Simulation summary

Q: What does GGA-PBEsol give for H₆MnO₃F₃ (No. 160)?
A: The mean distance to the nearest neighbour is 1.200 Å and the mean distance from the Mn site to its 6 nearest neighbours is 1.959 Å.